Relaxed structures from a DFT study of Sn on Ga's site next to Zn on Ga's site in GaAs (F-43m)

They can include metastable forms and reference structures, such as a clean host or a free molecule. Learned potentials proposed many of the starting structures, and made any amorphous part.

A periodic cell (As128Ga126SnZn), relaxed in HSE06:
256
Lattice="-11.3671 11.3671 11.3671 11.3671 -11.3671 11.3671 11.3671 11.3671 -11.3671" pbc="T T T"
As 9.948 9.949 -7.112
Ga 5.682 5.683 -5.68
Ga 8.528 8.528 -5.697
As 9.953 7.102 -4.283
As 7.101 9.954 -4.283
Ga 8.539 5.674 -2.871
Ga 5.674 8.539 -2.871
Ga 11.402 8.502 -2.882
Ga 8.502 11.402 -2.882
Ga 5.652 2.844 -2.831
Ga 11.363 2.839 -2.841
Ga 17.052 2.842 -2.839
Ga 2.843 5.653 -2.831
Ga 14.215 5.677 -2.849
Ga 5.677 14.215 -2.849
Ga 2.842 17.052 -2.839
As 7.013 7.014 -1.496
As 10.027 10.028 -1.498
As 7.1 1.429 -1.419
As 12.785 1.419 -1.42
As 18.472 1.42 -1.42
As 4.256 4.256 -1.422
As 9.933 4.251 -1.421
As 15.63 4.261 -1.419
As 1.429 7.101 -1.419
As 12.796 7.101 -1.423
As 4.251 9.933 -1.421
As 1.419 12.786 -1.42
As 7.101 12.796 -1.423
As 4.261 15.63 -1.419
As 1.42 18.472 -1.42
Ga 5.682 0.009 0.001
Ga 2.844 2.844 -0.027
Ga 8.513 2.838 0.031
Ga 14.213 2.833 -0.002
Zn 5.642 5.643 0.034
Ga 11.39 5.645 -0.026
Ga 0.009 5.682 0.001
Ga 2.838 8.514 0.031
Sn 8.51 8.511 -0.027
Ga 5.645 11.391 -0.026
Ga 2.832 14.214 -0.002
As 1.422 -1.419 1.419
As 7.104 -1.418 1.42
As 18.471 -1.422 1.42
As -1.419 1.422 1.419
As 4.262 1.431 1.418
As 9.953 1.409 1.421
As 15.632 1.416 1.421
As 12.795 4.249 1.426
As 1.43 4.262 1.418
As 7.097 4.255 1.418
As -1.418 7.104 1.42
As 4.254 7.098 1.418
As 1.408 9.953 1.421
As 4.249 12.796 1.426
As 1.416 15.632 1.421
As -1.422 18.472 1.42
As 10.009 7.023 1.497
As 7.023 10.01 1.497
Ga 5.687 -2.84 2.839
Ga 11.367 -2.843 2.842
Ga 17.051 -2.842 2.841
Ga 2.848 0.007 2.833
Ga 8.526 -0.002 2.846
Ga 14.209 -0.004 2.841
Ga 19.893 0.003 2.835
Ga 0.007 2.848 2.833
Ga 5.705 2.842 2.838
Ga 11.364 2.829 2.845
Ga 17.05 2.845 2.836
Ga -2.84 5.687 2.839
Ga 2.842 5.705 2.838
Ga 14.212 5.681 2.841
Ga -0.003 8.526 2.846
Ga -2.844 11.367 2.842
Ga 2.829 11.364 2.845
Ga -0.004 14.209 2.841
Ga 5.681 14.212 2.841
Ga -2.842 17.051 2.841
Ga 2.844 17.051 2.836
Ga 0.003 19.893 2.835
Ga 8.487 5.614 2.872
Ga 5.613 8.488 2.872
Ga 11.393 8.543 2.87
Ga 8.542 11.393 2.871
As 7.104 -4.262 4.262
As 4.266 -1.418 4.257
As 9.947 -1.425 4.265
As 15.627 -1.424 4.262
As 1.424 1.424 4.257
As 7.103 1.411 4.271
As 12.79 1.416 4.265
As 18.472 1.426 4.255
As 9.958 4.248 4.284
As -1.418 4.267 4.257
As 4.262 4.262 4.251
As 15.63 4.261 4.263
As -4.262 7.105 4.262
As 1.41 7.103 4.271
As 7.099 7.099 4.264
As 12.797 7.098 4.274
As -1.425 9.947 4.265
As 9.943 9.944 4.273
As 4.248 9.959 4.284
As 1.415 12.79 4.265
As 7.097 12.797 4.274
As -1.424 15.628 4.262
As 4.261 15.63 4.263
As 1.425 18.472 4.255
Ga 2.852 -2.843 5.671
Ga 8.527 -2.845 5.686
Ga 14.206 -2.847 5.683
Ga 0.003 0.003 5.671
Ga 5.687 -0.006 5.687
Ga 11.367 -0.005 5.686
Ga 17.046 0.01 5.67
Ga 2.847 2.847 5.676
Ga 8.524 2.828 5.692
Ga 14.207 2.841 5.683
Ga -2.844 2.853 5.671
Ga -0.007 5.687 5.687
Ga 5.674 5.675 5.682
Ga 11.369 5.679 5.695
Ga -2.845 8.528 5.686
Ga 2.828 8.524 5.692
Ga 8.515 8.516 5.688
Ga -0.005 11.368 5.686
Ga 5.679 11.369 5.695
Ga -2.847 14.206 5.683
Ga 2.84 14.207 5.683
Ga 0.009 17.046 5.67
As 7.104 -7.102 7.108
As 4.265 -4.263 7.102
As 9.948 -4.264 7.106
As 15.617 -4.271 7.103
As 1.435 -1.414 7.089
As 7.105 -1.426 7.108
As 12.787 -1.425 7.106
As -1.414 1.435 7.089
As 4.264 1.422 7.101
As 9.948 1.414 7.111
As 15.627 1.419 7.104
As -4.263 4.265 7.102
As 1.422 4.264 7.101
As 7.103 4.26 7.104
As 12.791 4.26 7.11
As -7.102 7.104 7.108
As -1.426 7.105 7.108
As 4.26 7.103 7.104
As 9.944 7.102 7.107
As -4.264 9.948 7.106
As 1.413 9.948 7.111
As 7.102 9.944 7.107
As 12.787 9.943 7.106
As -1.426 12.787 7.106
As 4.26 12.792 7.11
As 9.943 12.787 7.106
As -4.272 15.617 7.103
As 1.419 15.627 7.104
Ga 8.53 -5.684 8.528
Ga 5.687 -2.847 8.526
Ga 11.373 -2.85 8.533
Ga 2.851 0.002 8.522
Ga 8.526 -0.006 8.53
Ga 14.206 -0.004 8.526
Ga 5.684 2.84 8.525
Ga 11.366 2.839 8.527
Ga 0.002 2.851 8.523
Ga -2.847 5.688 8.526
Ga 2.84 5.685 8.525
Ga 8.522 5.679 8.525
Ga -5.685 8.53 8.528
Ga -0.006 8.526 8.53
Ga 5.679 8.522 8.525
Ga 11.364 8.524 8.526
Ga -2.85 11.373 8.533
Ga 2.839 11.366 8.528
Ga 8.524 11.365 8.526
As 9.949 -7.105 9.947
As 7.106 -4.264 9.948
As 4.266 -1.421 9.945
As 9.947 -1.424 9.948
As 1.436 1.436 9.94
As 7.104 1.42 9.946
As -1.421 4.266 9.945
As 4.266 4.267 9.944
As 9.945 4.262 9.946
As -4.264 7.107 9.948
As 1.419 7.105 9.946
As 7.103 7.103 9.945
As -7.105 9.95 9.947
As -1.425 9.948 9.948
As 4.261 9.945 9.946
As 9.941 9.941 9.946
Ga 8.528 -8.525 11.365
Ga 5.686 -5.685 11.365
Ga 2.851 -2.844 11.365
Ga 8.528 -2.844 11.369
Ga 0.038 0.038 11.39
Ga 5.686 0 11.369
Ga 11.36 0.003 11.37
Ga 8.522 2.843 11.368
Ga -2.844 2.851 11.365
Ga 2.852 2.852 11.37
Ga -5.686 5.687 11.365
Ga 0 5.686 11.369
Ga 5.684 5.685 11.368
Ga 11.364 5.685 11.366
Ga -8.525 8.529 11.365
Ga -2.844 8.529 11.369
Ga 2.843 8.522 11.368
Ga 8.522 8.522 11.366
Ga 0.003 11.36 11.369
Ga 5.685 11.364 11.366
Ga 11.362 11.362 11.364
As 7.106 -7.104 12.786
As 4.265 -4.266 12.787
As 1.43 -1.422 12.789
As 7.105 -1.423 12.787
As -1.422 1.431 12.789
As 4.265 1.422 12.788
As 9.941 1.424 12.788
As -4.266 4.265 12.787
As 1.422 4.265 12.788
As 7.103 4.263 12.789
As -7.104 7.106 12.786
As -1.423 7.105 12.787
As 4.263 7.103 12.789
As 1.423 9.941 12.788
Ga 5.685 -2.843 14.207
Ga 2.848 0.004 14.215
Ga 0.004 2.849 14.215
Ga 5.684 2.843 14.212
Ga -2.844 5.686 14.207
Ga 2.843 5.684 14.212
As 4.264 -1.426 15.628
As 1.42 1.42 15.63
As 7.102 1.418 15.628
As -1.426 4.264 15.628
As 4.261 4.261 15.632
As 1.418 7.103 15.628
As 7.102 7.103 15.629
Ga 5.682 -5.681 17.049
Ga 5.681 -0.003 17.049
Ga -5.681 5.683 17.049
Ga -0.004 5.682 17.049
Ga 2.847 -2.841 17.057
Ga 0.003 0.003 17.057
Ga -2.841 2.847 17.057
Ga 2.84 2.84 17.055
As 4.261 1.412 18.464
As 1.411 4.262 18.464
Ga 2.839 0.001 19.892
Ga 0.001 2.839 19.892
As 1.41 1.411 21.313

A periodic cell (As128Ga126SnZn), relaxed in DD-r2SCAN (8.6% exact exchange):
256
Lattice="-11.3151 11.3151 11.3151 11.3151 -11.3151 11.3151 11.3151 11.3151 -11.3151" pbc="T T T"
As 9.902 9.903 -7.079
Ga 5.655 5.657 -5.654
Ga 8.488 8.489 -5.67
As 9.907 7.069 -4.262
As 7.068 9.908 -4.262
As 12.727 4.241 -4.243
Ga 8.497 5.647 -2.858
Ga 5.646 8.498 -2.858
Ga 11.35 8.463 -2.87
Ga 8.463 11.351 -2.87
Ga 5.626 2.831 -2.817
Ga 11.31 2.827 -2.828
Ga 16.973 2.829 -2.826
Ga 2.83 5.627 -2.817
Ga 14.149 5.651 -2.835
Ga 5.65 14.15 -2.836
Ga 2.828 16.974 -2.826
As 6.974 6.975 -1.49
As 9.983 9.984 -1.493
As 7.067 1.423 -1.412
As 12.726 1.413 -1.413
As 18.386 1.414 -1.414
As 4.237 4.238 -1.413
As 9.887 4.232 -1.414
As 15.558 4.242 -1.413
As 1.422 7.068 -1.412
As 12.736 7.069 -1.416
As 4.231 9.888 -1.414
As 1.411 12.727 -1.413
As 7.068 12.737 -1.416
As 4.241 15.559 -1.413
As 1.413 18.388 -1.414
Ga 5.655 0.009 0.002
Ga 2.83 2.831 -0.026
Ga 8.472 2.826 0.031
Ga 14.148 2.819 -0.002
Zn 5.615 5.615 0.033
Ga 11.339 5.619 -0.025
Ga 0.008 5.656 0.002
Ga 2.825 8.473 0.031
Sn 8.469 8.47 -0.026
Ga 5.617 11.34 -0.025
Ga 2.818 14.149 -0.002
As 1.415 -1.412 1.413
As 7.07 -1.411 1.414
As 18.386 -1.416 1.414
As -1.414 1.415 1.413
As 4.242 1.424 1.412
As 9.905 1.403 1.415
As 15.56 1.41 1.415
As 1.423 4.243 1.412
As 7.062 4.238 1.41
As 12.737 4.229 1.42
As -1.413 7.072 1.414
As 4.237 7.062 1.409
As 1.402 9.907 1.415
As 4.227 12.738 1.42
As 1.408 15.561 1.415
As 9.966 6.988 1.494
As 6.986 9.967 1.494
Ga 5.66 -2.827 2.826
Ga 11.313 -2.83 2.829
Ga 16.972 -2.829 2.829
Ga 2.834 0.007 2.82
Ga 8.486 -0.002 2.833
Ga 14.143 -0.004 2.829
Ga 19.801 0.003 2.823
Ga 0.006 2.835 2.82
Ga 5.677 2.83 2.824
Ga 11.311 2.816 2.832
Ga 16.972 2.832 2.824
Ga -2.828 5.661 2.826
Ga 2.829 5.679 2.824
Ga 14.146 5.655 2.828
Ga -0.003 8.487 2.833
Ga -2.831 11.314 2.829
Ga 2.815 11.312 2.833
Ga -0.005 14.144 2.829
Ga 5.654 14.147 2.828
Ga -2.83 16.973 2.829
Ga 2.83 16.973 2.824
Ga 0.002 19.802 2.823
Ga 8.448 5.587 2.859
Ga 5.586 8.448 2.859
Ga 11.341 8.503 2.859
Ga 8.502 11.342 2.859
As 7.071 -4.242 4.243
As 18.384 -4.245 4.243
As 4.246 -1.412 4.237
As 9.9 -1.418 4.245
As 15.555 -1.417 4.243
As 1.417 1.418 4.238
As 12.731 1.409 4.246
As 18.386 1.419 4.237
As -1.413 4.247 4.237
As 4.241 4.243 4.232
As 15.558 4.242 4.244
As -4.244 7.072 4.243
As 7.066 7.067 4.244
As -1.419 9.901 4.245
As 1.408 12.732 4.246
As -1.418 15.556 4.243
As 4.24 15.559 4.244
As 1.418 18.387 4.237
As 7.07 1.405 4.251
As 9.911 4.228 4.265
As 1.403 7.071 4.251
As 12.738 7.065 4.256
As 4.227 9.912 4.265
As 9.897 9.898 4.253
As 7.064 12.74 4.256
Ga 2.839 -2.83 5.645
Ga 0.003 0.003 5.645
Ga 16.967 0.009 5.645
Ga -2.831 2.84 5.645
Ga 0.008 16.968 5.645
Ga 5.659 -5.658 5.657
Ga 8.487 -2.832 5.661
Ga 14.14 -2.834 5.657
Ga 5.66 -0.006 5.661
Ga 11.314 -0.005 5.661
Ga 2.833 2.834 5.65
Ga 8.484 2.814 5.666
Ga 14.141 2.828 5.658
Ga 5.648 5.649 5.656
Ga -0.007 5.661 5.661
Ga 11.316 5.653 5.669
Ga -2.833 8.489 5.661
Ga 2.813 8.485 5.666
Ga 8.476 8.477 5.662
Ga -0.006 11.316 5.661
Ga 5.652 11.317 5.669
Ga -2.835 14.141 5.657
Ga 2.827 14.143 5.658
As 7.07 -7.069 7.076
As 15.543 -4.252 7.07
As 4.244 -4.243 7.07
As 9.901 -4.244 7.075
As 1.429 -1.408 7.056
As 7.072 -1.419 7.076
As 12.728 -1.419 7.074
As -1.409 1.43 7.056
As 4.244 1.416 7.068
As 9.901 1.407 7.079
As 15.555 1.413 7.072
As -4.245 4.245 7.07
As 1.415 4.245 7.068
As 7.07 4.24 7.071
As 12.732 4.241 7.078
As -7.07 7.072 7.076
As -1.42 7.073 7.076
As 4.239 7.071 7.071
As 9.898 7.07 7.074
As -4.245 9.903 7.074
As 1.406 9.902 7.079
As 7.069 9.899 7.074
As 12.727 9.898 7.074
As -1.42 12.729 7.074
As 4.24 12.733 7.078
As 9.896 12.729 7.074
As -4.253 15.545 7.07
Ga 8.49 -5.658 8.49
Ga 5.66 -2.833 8.488
Ga 11.32 -2.837 8.494
Ga 2.837 0.002 8.484
Ga 8.486 -0.006 8.491
Ga 14.14 -0.004 8.487
Ga 0.001 2.838 8.484
Ga 5.658 2.827 8.486
Ga 11.313 2.826 8.489
Ga -2.835 5.661 8.488
Ga 2.826 5.659 8.486
Ga 8.482 5.654 8.487
Ga -5.659 8.491 8.49
Ga -0.008 8.487 8.491
Ga 5.652 8.483 8.487
Ga 11.311 8.485 8.487
Ga -2.838 11.321 8.494
Ga 2.825 11.314 8.489
Ga 8.484 11.313 8.487
As 9.903 -7.072 9.902
As 7.073 -4.245 9.903
As 4.246 -1.415 9.9
As 9.901 -1.418 9.903
As 1.429 1.43 9.895
As 7.071 1.413 9.901
As -1.416 4.247 9.9
As 4.246 4.247 9.899
As 9.898 4.242 9.901
As -4.246 7.074 9.903
As 1.412 7.072 9.901
As 7.069 7.071 9.9
As -7.073 9.904 9.902
As -1.419 9.902 9.903
As 4.241 9.9 9.901
As 9.895 9.896 9.901
Ga 8.488 -8.486 11.313
Ga 5.659 -5.659 11.314
Ga 2.837 -2.831 11.313
Ga 8.488 -2.831 11.318
Ga 0.037 0.038 11.337
Ga 5.659 0 11.317
Ga 11.307 0.002 11.318
Ga -2.832 2.838 11.313
Ga 2.838 2.839 11.318
Ga 8.482 2.83 11.316
Ga -5.66 5.661 11.314
Ga -0.001 5.66 11.317
Ga 5.658 5.659 11.317
Ga 11.311 5.659 11.314
Ga -8.487 8.49 11.313
Ga -2.832 8.49 11.317
Ga 2.829 8.483 11.316
Ga 8.482 8.484 11.314
Ga 0.001 11.309 11.318
Ga 5.658 11.312 11.314
Ga 11.309 11.31 11.312
As 7.073 -7.071 12.728
As 4.244 -4.246 12.729
As 1.423 -1.415 12.731
As 7.072 -1.416 12.729
As -1.416 1.424 12.731
As 4.244 1.415 12.73
As 9.895 1.417 12.73
As -4.247 4.245 12.729
As 1.414 4.245 12.73
As 7.069 4.244 12.731
As -7.072 7.074 12.728
As -1.417 7.073 12.729
As 4.243 7.071 12.731
As 9.898 7.072 12.729
As 1.416 9.896 12.73
Ga 5.658 -2.83 14.143
Ga 2.834 0.004 14.15
Ga 0.003 2.835 14.15
Ga 5.657 2.83 14.148
Ga -2.831 5.66 14.143
Ga 2.829 5.658 14.148
As 4.244 -1.419 15.557
As 1.413 1.414 15.559
As 7.069 1.411 15.557
As -1.42 4.245 15.557
As 4.241 4.242 15.561
As 1.41 7.07 15.557
Ga 5.656 -5.655 16.971
Ga 2.834 -2.828 16.98
Ga 0.002 0.003 16.979
Ga 5.655 -0.003 16.972
Ga -2.829 2.835 16.98
Ga 2.826 2.827 16.978
Ga -0.004 5.656 16.972
As 4.241 1.406 18.381
As 1.404 4.242 18.381
Ga 2.825 0.001 19.802
Ga 0 2.826 19.802
As 1.403 1.404 21.216

A periodic cell (As128Ga126SnZn), relaxed in r2SCAN:
256
Lattice="-11.3357 11.3357 11.3357 11.3357 -11.3357 11.3357 11.3357 11.3357 -11.3357" pbc="T T T"
As 9.92 9.921 -7.092
Ga 5.666 5.667 -5.664
Ga 8.504 8.504 -5.68
As 9.925 7.082 -4.27
As 7.081 9.925 -4.27
Ga 8.512 5.657 -2.863
Ga 5.656 8.513 -2.863
Ga 11.371 8.479 -2.876
Ga 8.478 11.372 -2.876
Ga 5.636 2.837 -2.822
Ga 11.331 2.832 -2.833
Ga 17.005 2.834 -2.831
Ga 2.837 5.637 -2.822
Ga 14.175 5.661 -2.841
Ga 2.831 11.332 -2.833
Ga 5.661 14.176 -2.841
Ga 2.834 17.005 -2.831
As 6.983 6.984 -1.492
As 10.004 10.004 -1.498
As 7.08 1.426 -1.415
As 12.75 1.415 -1.416
As 18.421 1.416 -1.416
As 4.247 4.248 -1.413
As 9.905 4.24 -1.417
As 15.587 4.25 -1.415
As 1.425 7.081 -1.415
As 12.76 7.082 -1.419
As 4.239 9.905 -1.417
As 1.415 12.75 -1.416
As 7.081 12.761 -1.419
As 4.249 15.587 -1.415
As 1.416 18.421 -1.416
Ga 5.666 0.009 0.002
Ga 2.836 2.837 -0.026
Ga 8.488 2.832 0.031
Ga 14.175 2.824 -0.002
Zn 5.625 5.625 0.033
Ga 11.36 5.628 -0.025
Ga 0.008 5.666 0.002
Ga 2.831 8.488 0.031
Sn 8.485 8.485 -0.027
Ga 5.628 11.361 -0.025
Ga 2.823 14.175 -0.002
As 1.418 -1.415 1.415
As 7.084 -1.414 1.416
As 18.42 -1.418 1.416
As -1.415 1.418 1.415
As 4.25 1.427 1.414
As 9.924 1.406 1.417
As 15.589 1.412 1.417
As 7.072 4.248 1.41
As 12.761 4.236 1.422
As 1.426 4.251 1.414
As -1.414 7.084 1.416
As 4.247 7.073 1.41
As 1.405 9.924 1.417
As 4.235 12.762 1.422
As 1.411 15.59 1.417
As 9.986 6.998 1.499
As 6.998 9.987 1.499
Ga 5.671 -2.832 2.831
Ga 11.335 -2.835 2.834
Ga 17.003 -2.834 2.834
Ga 2.84 0.007 2.825
Ga 8.502 -0.002 2.838
Ga 14.169 -0.004 2.834
Ga 19.838 0.003 2.828
Ga 0.006 2.841 2.825
Ga 5.689 2.836 2.829
Ga 11.332 2.821 2.837
Ga 17.003 2.837 2.829
Ga -2.833 5.672 2.831
Ga 2.835 5.689 2.829
Ga 14.173 5.665 2.833
Ga -0.003 8.503 2.838
Ga -2.836 11.335 2.834
Ga 2.821 11.333 2.837
Ga -0.004 14.17 2.834
Ga 5.665 14.173 2.833
Ga -2.834 17.004 2.834
Ga 2.836 17.004 2.829
Ga 0.003 19.838 2.828
Ga 8.463 5.597 2.864
Ga 5.596 8.463 2.864
Ga 11.363 8.518 2.864
Ga 8.518 11.363 2.864
As 4.255 -1.414 4.245
As 1.42 1.421 4.245
As 18.42 1.421 4.244
As -1.415 4.255 4.245
As 4.25 4.25 4.24
As 1.421 18.421 4.244
As 7.085 -4.25 4.251
As 9.919 -1.421 4.253
As 15.584 -1.42 4.25
As 7.083 1.408 4.258
As 12.754 1.412 4.254
As 9.93 4.235 4.272
As 15.587 4.249 4.251
As -4.251 7.085 4.251
As 1.407 7.084 4.258
As 7.079 7.079 4.252
As 12.762 7.078 4.263
As -1.421 9.919 4.253
As 4.235 9.93 4.272
As 9.916 9.916 4.261
As 1.411 12.755 4.254
As 7.077 12.763 4.263
As -1.42 15.585 4.25
As 4.249 15.587 4.251
Ga 5.67 -5.669 5.667
Ga 2.845 -2.836 5.655
Ga 8.504 -2.837 5.671
Ga 14.166 -2.839 5.667
Ga 0.003 0.004 5.655
Ga 5.671 -0.006 5.671
Ga 11.335 -0.005 5.671
Ga 16.998 0.009 5.656
Ga -2.836 2.846 5.655
Ga 2.838 2.839 5.66
Ga 8.5 2.819 5.677
Ga 14.168 2.833 5.668
Ga -0.006 5.672 5.671
Ga 5.659 5.659 5.666
Ga 11.337 5.663 5.679
Ga -2.837 8.504 5.671
Ga 2.819 8.5 5.677
Ga 8.492 8.492 5.672
Ga -0.006 11.336 5.671
Ga 5.662 11.337 5.679
Ga -2.839 14.166 5.667
Ga 2.832 14.168 5.668
Ga 0.008 16.999 5.656
As 7.084 -7.081 7.089
As 4.253 -4.251 7.083
As 9.92 -4.252 7.087
As 15.572 -4.26 7.082
As 1.432 -1.41 7.068
As 7.085 -1.422 7.088
As 12.751 -1.422 7.086
As -1.411 1.433 7.068
As 4.253 1.419 7.081
As 9.92 1.409 7.092
As 15.584 1.415 7.085
As 7.083 4.248 7.084
As 12.756 4.249 7.091
As -4.252 4.253 7.083
As 1.418 4.253 7.081
As -7.082 7.085 7.089
As -1.422 7.086 7.088
As 4.248 7.084 7.084
As 9.916 7.082 7.087
As -4.252 9.921 7.087
As 1.409 9.92 7.092
As 7.082 9.917 7.087
As 12.751 9.916 7.086
As -1.422 12.752 7.086
As 4.248 12.756 7.091
As 9.915 12.752 7.086
As -4.261 15.572 7.082
As 1.415 15.584 7.085
Ga 8.506 -5.668 8.505
Ga 5.671 -2.838 8.503
Ga 11.342 -2.842 8.51
Ga 2.843 0.002 8.499
Ga 8.502 -0.006 8.507
Ga 0.001 2.844 8.499
Ga 5.669 2.833 8.501
Ga 11.334 2.831 8.504
Ga -2.839 5.672 8.503
Ga 2.832 5.669 8.501
Ga 8.498 5.664 8.502
Ga -5.669 8.506 8.505
Ga -0.007 8.503 8.507
Ga 5.663 8.499 8.502
Ga 11.333 8.501 8.503
Ga -2.842 11.342 8.51
Ga 2.831 11.335 8.504
Ga 8.5 11.333 8.503
As 9.922 -7.085 9.92
As 7.086 -4.252 9.921
As 4.254 -1.417 9.918
As 9.92 -1.421 9.921
As 1.433 1.433 9.913
As 7.085 1.416 9.919
As 9.917 4.25 9.919
As -1.418 4.255 9.918
As 4.255 4.255 9.917
As -4.253 7.087 9.921
As 1.415 7.085 9.919
As 7.083 7.083 9.918
As -7.086 9.922 9.92
As -1.421 9.921 9.92
As 4.249 9.917 9.919
As 9.914 9.914 9.919
Ga 8.504 -8.501 11.334
Ga 5.67 -5.67 11.334
Ga 2.843 -2.836 11.334
Ga 8.504 -2.836 11.338
Ga 5.67 0 11.337
Ga 11.329 0.002 11.338
Ga -2.836 2.843 11.334
Ga 2.844 2.845 11.339
Ga 8.498 2.835 11.337
Ga -5.67 5.671 11.334
Ga 0 5.671 11.337
Ga 5.669 5.669 11.337
Ga 11.332 5.67 11.334
Ga -8.502 8.505 11.334
Ga -2.836 8.505 11.338
Ga 2.835 8.499 11.337
Ga 8.498 8.499 11.335
Ga 0.002 11.329 11.339
Ga 5.669 11.333 11.334
Ga 11.331 11.331 11.333
Ga 0.038 0.039 11.358
As 7.086 -7.084 12.751
As 4.253 -4.254 12.752
As 1.426 -1.418 12.754
As 7.085 -1.419 12.752
As -1.418 1.427 12.754
As 4.253 1.418 12.753
As 9.913 1.419 12.753
As -4.254 4.253 12.752
As 1.418 4.253 12.753
As 7.083 4.252 12.754
As -7.085 7.087 12.751
As -1.419 7.086 12.752
As 4.251 7.083 12.754
As 9.917 7.085 12.752
As 1.419 9.914 12.753
Ga 5.669 -2.835 14.169
Ga 2.84 0.004 14.175
Ga 0.004 2.841 14.175
Ga 5.668 2.835 14.173
Ga -2.836 5.67 14.169
Ga 2.835 5.668 14.173
As 4.252 -1.421 15.585
As 1.416 1.416 15.587
As 7.082 1.413 15.585
As 4.249 4.25 15.589
As -1.422 4.253 15.585
As 1.413 7.083 15.585
As 7.082 7.083 15.586
Ga 5.667 -5.665 17.002
Ga 2.84 -2.833 17.011
Ga 0.002 0.003 17.01
Ga 5.665 -0.003 17.003
Ga -2.833 2.84 17.011
Ga 2.832 2.833 17.009
Ga -0.003 5.666 17.003
As 4.249 1.409 18.414
As 1.408 4.25 18.414
Ga 2.831 0.001 19.837
Ga 0.001 2.831 19.837
As 1.407 1.407 21.255
